First-principles data

Crystal; Case; Theory; Remark; Initial-state Ga 1s core-level shift (CLS) from the mean Ga binding energy in the defect-free film [eV]; Defect-induced initial-state shift in the Ga 1s binding energy of the same atom [eV]
InGaZnO4 in a low-density amorphous state at 4.75 g/cm³; "Ga atom (neighbours O at 1.81, 1.82 and 1.92 Å; H at 1.65 Å; nearest metal In at 3.14 Å; 1.65 Å from the defect) at an O vacancy holding one H (charge +1; as H on metal; the missing O was bonded to 2 In and 1 Ga; nearest metals Ga at 1.7 Å, In at 2.0 Å, In at 2.4 Å, Ga at 3.3 Å and Zn at 3.8 Å)"; DFT (r2SCAN); "not checked against measurements; a learned potential made the glass; without the cell's charged background, about 0.2 eV higher per unit of positive charge; with the core hole its sign may differ"; 0.68; 0.86